Simulation summary

We ran a mean-field microkinetic model on rev-vdW-DF2 (worse than guessing on published processes) on thermal ALD of Ru on the Ru(0001) surface from alternating pulses of [RuCl2(CO)3]2 and Zn(C2H5)2 (doses: 10 Pa for 2 s then 100 Pa for 10 s, with 5 s purges) (remark: this model missed its lab check; the model has no sink for the precursor's carbon, so any that stays limits growth; by-products leave only because the model's crowding weakens their binding; self-limited growth, with solid C favoured) and found that its net Ru gain per ALD cycle at a substrate temperature of 200 °C is 19 atoms/nm² and its net Ru gain per ALD cycle at a substrate temperature of 300 °C is 18 atoms/nm².